DFT results

1. Fr2AsCl5 (#107): PBEsol elastic constant C13 8.12 GPa, elastic constant C33 16.80 GPa, elastic constant C44 6.50 GPa, Poisson's ratio (Hill) 0.280, longitudinal acoustic velocity (polycrystalline average) 2.050 km/s, polycrystalline shear wave velocity 1.133 km/s
2. PtSrTeO6 (#149): PBEsol elastic constant C13 61.81 GPa, elastic constant C33 109.8 GPa, elastic constant C44 42.73 GPa, Poisson's ratio (Hill) 0.308, longitudinal acoustic velocity (polycrystalline average) 5.005 km/s, polycrystalline shear wave velocity 2.638 km/s
3. AlIn2ScN4 (#166): PBEsol elastic constant C13 99.63 GPa, elastic constant C33 407.7 GPa, elastic constant C44 101.0 GPa, Poisson's ratio (Hill) 0.259, longitudinal acoustic velocity (polycrystalline average) 7.358 km/s, polycrystalline shear wave velocity 4.196 km/s
4. CoIrW2 (#123): HSE06 elastic constant C13 210.0 GPa, elastic constant C33 582.5 GPa, elastic constant C44 213.5 GPa, Poisson's ratio (Hill) 0.268, longitudinal acoustic velocity (polycrystalline average) 5.626 km/s, polycrystalline shear wave velocity 3.168 km/s
5. CuLaCa2 (#99): PBEsol elastic constant C13 18.67 GPa, elastic constant C33 36.69 GPa, elastic constant C44 16.93 GPa, intraband plasma frequency ωp (isotropic average) 2.839 eV, ħω_p,ab 2.858 eV, c-axis Drude plasma frequency 2.801 eV
6. SrSiAs2 (#122): PBEsol elastic constant C13 31.21 GPa, elastic constant C33 46.62 GPa, elastic constant C44 17.87 GPa, Poisson's ratio (Hill) 0.319, longitudinal acoustic velocity (polycrystalline average) 4.132 km/s, polycrystalline shear wave velocity 2.129 km/s
7. Cs2SrMgBi2 (P-4m2): PBEsol elastic constant C13 10.48 GPa, elastic constant C33 25.19 GPa, elastic constant C44 5.50 GPa, Poisson's ratio (Hill) 0.283, longitudinal acoustic velocity (polycrystalline average) 2.335 km/s, polycrystalline shear wave velocity 1.285 km/s
8. AuSc2Hf (#123): PBEsol elastic constant C13 82.93 GPa, elastic constant C33 104.9 GPa, elastic constant C44 62.20 GPa, Poisson's ratio (Hill) 0.323, longitudinal acoustic velocity (polycrystalline average) 3.894 km/s, polycrystalline shear wave velocity 1.992 km/s
9. Pd5MnP (#123): PBEsol elastic constant C13 133.1 GPa, elastic constant C33 283.8 GPa, elastic constant C44 66.82 GPa, largest on-site spin moment 4.021 μB, Poisson's ratio (Hill) 0.331, longitudinal acoustic velocity (polycrystalline average) 5.289 km/s
10. LiHf2N3 (P-3m1): PBEsol elastic constant C13 40.43 GPa, elastic constant C33 199.2 GPa, elastic constant C44 50.53 GPa, Poisson's ratio (Hill) 0.242, longitudinal acoustic velocity (polycrystalline average) 5.226 km/s, polycrystalline shear wave velocity 3.049 km/s
11. Zn2PdSr (#160): PBEsol elastic constant C13 19.28 GPa, elastic constant C33 75.94 GPa, elastic constant C44 12.41 GPa, intraband plasma frequency ωp (isotropic average) 5.661 eV, ħω_p,ab 6.466 eV, orientationally averaged ρλ figure of merit 12.30 10⁻¹⁶ Ω m²
12. AuRuZrMg (#99): PBEsol elastic constant C13 109.8 GPa, elastic constant C33 133.4 GPa, elastic constant C44 56.16 GPa, intraband plasma frequency ωp (isotropic average) 4.755 eV, ħω_p,ab 4.339 eV, c-axis Drude plasma frequency 5.494 eV